crystal; space group; functional; enthalpy of formation [eV per atom]
Cs2SI4Br2; I4/mmm; PBEsol; -0.9
Sc6As3TeSe2; C2/m, no. 12; SevenNet-0 (machine-learned potential); -1.5